Calculations on a pseudomorphic Ag overlayer on Pd(100) (2 monolayers) with r²SCAN+rVV10 (remark: the slab's magnetism may be an artefact) yield a work function of 4.40 eV, a shortest distance from the first layer to substrate Pd of 2.83 Å, a Bader charge per atom of the first layer of 0.09 e, a magnitude of the top layer's Hirshfeld spin moment per atom of 0.00 μB and a top layer's d-band centre relative to the Fermi level of -4.43 eV.